DFT results

Within r²SCAN+rVV10, hydroxylated rutile SnO2(110) with 4.7 terminal and 4.7 bridging OH per nm², after replacement of 9.3 OH per nm² by Br (simulation cell with a 1.29 nm² cross-section parallel to the surface) (remark: from a provisional projection; sensitive to the slab's thickness) is found to have an initial-state average ICOHP of the back bonds to O left unbroken, for surface Sn that gains 1 added Br neighbors of -4.54 eV and a mean ICOHP of the intact Sn–O back bonds after modification, for surface Sn bonded to 1 added Br of -4.40 eV.
Within r²SCAN+rVV10, fluorinated anatase TiO2(001), with 4.7 terminal F per nm², after adsorbing 6.2 HF per nm² (1.28 nm² cell) (remark: a rebuilt layer, which a real surface needn't reach; from a provisional projection) is found to have an initial-state average ICOHP of the back bonds to O left unbroken, for surface Ti that gains 2 added F neighbors of -4.27 eV and a mean ICOHP of the intact Ti–O back bonds after modification, for surface Ti bonded to 2 added F of -4.35 eV.
tetragonal SrTiO3(001) with SrO termination, initially bare, after exchange of 9.9 O/nm², each for 2 F (simulation cell with a 1.21 nm² cross-section parallel to the surface) was studied in r²SCAN+rVV10 (remark: a rebuilt layer, which a real surface needn't reach; from a provisional projection), where its initial-state average ICOHP of the back bonds to O left unbroken, for surface Ti that gains 2 added F neighbors equals -4.42 eV and its mean ICOHP of the intact Ti–O back bonds after modification, for surface Ti bonded to 2 added F equals -5.18 eV.
Within r²SCAN+rVV10, the surface obtained from clean α-MoO3(010) by exchanging 0.8 O/nm² for 2 Cl apiece (simulation cell with a 1.29 nm² cross-section parallel to the surface) (remark: a rebuilt layer, which a real surface needn't reach; from a provisional projection; the slab may be too thin) is found to have an initial-state average ICOHP of the back bonds to O left unbroken, for surface Mo that gains 1 added Cl neighbors of -5.64 eV and a mean ICOHP of the intact Mo–O back bonds after modification, for surface Mo bonded to 1 added Cl of -6.17 eV.
hydroxylated α-Al2O3(1-102), with 4.1 terminal OH and 4.1 bridging OH per nm², after adsorbing 1.6 HF per nm² (simulation cell with a 1.22 nm² cross-section parallel to the surface) was studied in r²SCAN+rVV10 (remark: from a provisional projection; the starting surface has a lower form), where its initial-state average ICOHP of the back bonds to O left unbroken, for surface Al that gains 1 added F neighbors equals -4.15 eV and its mean ICOHP of the intact Al–O back bonds after modification, for surface Al bonded to 1 added F equals -4.44 eV.